amorphous Si54Al46 oxide by r2SCAN+rVV10 (remark: a learned potential made the glass) => electronic dielectric constant 2.42, total static dielectric constant 5.77